Calculated properties

intermetallic ZrPdAg(11$\bar{2}$0) surface (space group P6$_3$/mmc), 9.4 Å film
functional: SCAN+rVV10
electronic density of states near the Fermi level (within about 0.2 eV): 0.843 states/eV per atom

K$_2$HN$_3$C$_3$O$_3$ (space group Cmcm), neutral vacancy on the C sublattice ($\mathrm{V_{C}}$) (site 1 of 2), 24-atom cell
functional: DFT-HSE06
mean radial shift ⟨Δr⟩ of the defect's first neighbours (negative if inward): -0.491 angstrom
maximum atomic displacement in the host lattice: 1.679 angstrom

Tl$_3$SeF(100) surface (space group P2$_1$/m), 15.2 Å film
functional: LAK
conduction band minimum below the vacuum level: 2.99 eV

intermetallic Ba$_6$Sr$_8$Ni (space group R$\bar{3}$)
functional: MACE-MPA-0 (machine-learned potential)
remark: without LO-TO splitting
highest optical phonon frequency at Γ: 140 cm⁻¹

Mg$_2$STe (space group I$\bar{4}$2d), neutral Te-on-S antisite defect ($\mathrm{Te_{S}}$), 32-atom cell, from the pure elements
functional: DFT-r2SCAN
formation energy E$_f$: 1.37 eV

Ti3Mo2Ni (space group P4/mmm), Ta substituting for Mo, 1 in 8
functional: DFT-r2SCAN
electronic density of states near the Fermi level (within about 0.4 eV): 1.043 states/eV per atom

molybdenum boride (MoB$_3$) (space group R$\bar{3}$m), Al at the B position ($\mathrm{Al_{B}}$), 1 in 24
functional: r2SCAN+D3(BJ)
electronic density of states near the Fermi level (within about 0.4 eV): 0.132 states/eV per atom

intermetallic AgGa$_4$Al$_3$(010) surface (space group C2/m), 5.8 Å film
functional: DFT-r2SCAN
nearest-neighbor distance averaged over all atoms: 2.622 angstrom
film thickness measured between the outermost atomic centers: 4.366 angstrom
shortest interatomic distance: 2.580 angstrom

intermetallic SrGa$_6$ (space group P4/mmm)
functional: DFT-PBEsol
atomic volume: 20.7 Å3/atom

intermetallic BaCaPb(101) surface (space group P4/nmm), 8.9 Å film
functional: DFT-HSE06
conduction band minimum below the vacuum level: 3.58 eV

strontium calcium vanadium oxide (SrCa$_2$V$_2$O$_8$) (space group C2/m)
functional: DFT-HSE06
average distance between Ca and its 6 nearest neighbours: 2.462 angstrom
average distance between Sr and its 6 nearest neighbours: 2.555 angstrom

Hf$_2$TiSnZn$_2$N$_2$ (space group Amm2)
functional: DFT-HSE06
electronic density of states near the Fermi level (within about 0.4 eV): 0.418 states/eV per atom